Calculated properties

| Crystal | Space group | System | Method | Remark | Highest zone-center phonon [cm⁻¹] |
|---|---|---|---|---|---|
| InGa5N6 | P3m1 | - | r²SCAN | without LO-TO splitting | 736 |
| Fe$_2$INaO$_6$ | #146 | - | SevenNet-0 (machine-learned potential) | without LO-TO splitting | 630 |
| In$_2$PSb | #31 | - | PET-OMAD-S (machine-learned potential) | without LO-TO splitting | 301 |
| Cs$_4$CuO$_2$RbTe | #123 | - | PBEsol | without LO-TO splitting | 608 |
| Al$_2$B$_4$N$_3$P$_3$ | #21 | - | PET-OMat-S (machine-learned potential) | without LO-TO splitting | 875 |
| C$_4$Ge$_3$Ti | #160 | - | PET-OMat-S (machine-learned potential) | without LO-TO splitting | 732 |
| Cu$_2$GaInO$_4$ | #51 | - | PBEsol | without LO-TO splitting | 723 |
| SrLuAuS3 | Cmcm | - | HSE06 | without LO-TO splitting | 314 |
| C$_2$MoSc | #194 | - | PBEsol | without LO-TO splitting | 650 |
| H$_6$Li$_2$O$_6$Pt | #147 | -1.5% equibiaxial strain in (0001) | r2SCAN+D3(BJ) | without LO-TO splitting | 3573 |
| NbRb$_3$Se$_4$ | #217 | - | PBEsol | without LO-TO splitting | 306 |
| nickel germanide | #129 | -4.5% equibiaxial strain in (110) | HSE06 | without LO-TO splitting | 358 |
| In4As2NP | Cm | at 0.5 GPa | PBEsol | without LO-TO splitting | 456 |
| chalcopyrite-type zinc tin phosphide | - | +1.6% strain along [001], no Poisson relaxation | r²SCAN | without LO-TO splitting | 348 |
| BrClF$_4$HfK$_2$ | #8 | - | PBEsol | without LO-TO splitting | 568 |
| Hg$_3$MgTe$_4$ | #156 | - | r²SCAN | without LO-TO splitting | 249 |